Calculated properties

As2Cs2Na3Rb [R-3m] (temperature: 300) was studied in PET-OMAD, anharmonic (SCPH) (on a structure that the potential relaxed and DFT didn't), where its lowest static phonon frequency in the supercell at 300 K (SCPH, machine-learned potential) equals -12 cm^-1, its lowest static phonon frequency among unit-cell-doubling modes at 300 K from SCPH using a machine-learning interatomic potential equals -12 cm^-1, its static-limit frequency of the softest q = 0 optical phonon (if polar) at 300 K from SCPH with a machine-learned force field equals 27 cm^-1 and its lattice anharmonicity σ from SCPH calculations at 300 K with a machine-learned force field equals 0.42. Within r2SCAN, NbZr [Pm-3m] is found to have a volume per atom of 21 Å^3/atom. Within r2SCAN, LiMoRh6 [P-6m2] is found to have a net magnetization of 0.0 μB/atom. Within r²SCAN, of the electrons alone, at long wavelengths, F2OTl4 [C2/m] is found to have a Δn of 0.096 and a refractive index n of 2.592.